Simulation summary

r2SCAN with HSE06 band edges gives the point defect Nb_Al in NbAlBaO5 (space group #15) (remark: further charges may be stable) a photoluminescence linewidth at room temperature for recombination of a valence-band hole with the defect in charge state +1 of 0.65 eV.